DFT results

Na2LiCuTe2 in P-4m2, element: Na | r2SCAN | E$_{bind}$ (least tightly bound Na atom) 2.05 eV | deinsertion voltage for the most easily removed sodium atom 2.05 V | decrease in cell volume on removing the least strongly bound Na atom 6.8 Å³ | change in total magnetization of the cell upon extraction of one sodium atom 0.00 μ_B